Computed values

We ran rev-vdW-DF2 on WOSe (space group P-6m2) (-1.5% uniaxial strain along [0001]) and found that its volume is 15.5 Å³ per atom. When hexagonal close-packed Ni ((112̄0) biaxial strain, ε = -0.8%) is calculated with ADP (force field) (remark: without LO-TO splitting), the highest zone-center phonon frequency is 331 cm⁻¹. We ran r²SCAN on RuHfBa₂O₆ (space group Fm3̄m) and found that its volume is 13.6 Å³ per atom. When CoFeB₂ (space group Pmn2₁) is calculated with r²SCAN, the density of states within about 0.2 eV of the Fermi level is 0.446 states/eV per atom, the spin polarisation near the Fermi level is -50.37 % and the largest spin moment on one atom is 1.865 μB. We ran LDA on VZrN₂ (space group R3̄m) (at 6 GPa) and found that its calculated band gap is 0.00 eV. We ran PBE on Al₄GaBN₆ (space group Cm) (at 9 GPa) and found that its volume is 9.6 Å³ per atom. We ran mBJ on K6Si2O7 (space group P21/c) and found that its calculated band gap is 6.79 eV. We ran PET-OMAD-S (machine-learned potential) on PbCu₂GeSe₄ (space group I4̄) (under biaxial strain of -4.5% in the (001) plane, other dimensions fixed) and found that its energy relative to the unstrained cell is 39.81 meV/atom and its mean in-plane stress, positive in tension is -6.369 GPa.